Computed values

We ran HSE on a single O vacancy in the near-interface region of an amorphous SiO2/(-201)-oriented β-Ga2O3 structure (3.0 Å into β-Ga2O3 from interface 2, site bonded to 4 Ga) (remark: one site in one model; includes a wider rearrangement of the stack; not converged with the cell's size; this method missed its lab check) and found that its defect effective U parameter centered on charge state +1 is -1.36 eV. We ran HISS on interstitial O in amorphous InGaZnO4 (cooled at 270 K/ps) (at a site where it rests at charge 0 as a peroxide ion, with O bonded to Zn at 2.00 Å, In at 2.09 Å, and O bonded to In at 2.12 Å, Zn at 2.27 Å, Zn at 2.32 Å) (remark: a learned potential made the glass; not checked against measurements, and a related check on crystals missed; a single hole may be bound too weakly; one site in one model; includes a lasting rearrangement of the glass) and found that its U_eff is -0.25 eV.